Computed values

compound & space group & system & functional & remark & result \\
\hline
BaSr3H4N4 & Imm2 & - & SCAN & - & volume 16 Å³/atom \\
monoclinic N3SO2F & Cc & - & r²SCAN+D3(BJ) & - & density 2.129 g/cm³; mean distance to the nearest neighbour 1.327 Å; β of the conventional cell 121.1 °; shortest distance from O to its first shell of neighbours 1.414 Å; longest distance from O to its first shell of neighbours 1.418 Å \\
rhombohedral W2Si3C5 & R3m & - & PET-OMAD-S (machine-learned potential) & - & formation energy 0.1 eV/atom \\
cubic silver vanadium selenide (Ag3VSe4) & P-43m & - & DFT (r2SCAN) & doubtful & electron effective mass 3.71 m_e \\
tetragonal VPd6In intermetallic & P4/mmm & - & SCAN & - & magnetic moment 0.1 μB/atom \\
orthorhombic BaMg2SeS2 & Immm & +1.5% uniaxial strain along [001] & DFT (PBEsol) & - & static dielectric constant 15 \\
HgZnSe2 & Cm & at 4 GPa & DFT (r2SCAN) & without LO-TO splitting & highest zone-center phonon 239 cm-1 \\
FrCsPb2F6 & Fm-3m & -2.4% biaxial strain in the (111) plane, other dimensions held & DFT (PBEsol) & without LO-TO splitting & highest zone-center phonon 452 cm-1 \\
tetragonal titanium iridium cobalt germanide (TiIrCoGe) & I-4m2 & - & DFT (r2SCAN) & without LO-TO splitting & highest zone-center phonon 297 cm-1 \\
tetragonal Rb2SeF4Br2 & I4/mmm & - & SevenNet-l3i5 (machine-learned potential) & - & shear modulus (Hill average) 3.07 GPa; Young's modulus (Hill average) 8.60 GPa; elastic constant C11 24.06 GPa; elastic constant C12 8.64 GPa; elastic constant C13 11.80 GPa; elastic constant C33 15.45 GPa \\
cubic Co6In2CN & Fm-3m & - & MACE-MPA-0 (machine-learned potential) & - & volume 11 Å³/atom \\
L12 VRh3 & - & - & GW (G0W0@PBEsol) & - & theoretical band gap 0.0 eV \\